Calculations on a palladium-on-aluminum substitution (PdAl) in α-Al2O3 (charge -1, spin 1, about C3 symmetry, nucleus: O with 4 Al at 1.82 to 2.01 Å, 4.22 Å from the atom with the most spin, mean of 3 alike) with r2SCAN on HSE06 geometries (remark: in a test radical the isotropic part was over 25% off the all-electron value) yield an isotropic ¹⁷O hyperfine constant A_iso of -2.45 MHz and an anisotropic ¹⁷O hyperfine coupling constant b (A∥ = a + 2b) of -0.55 MHz.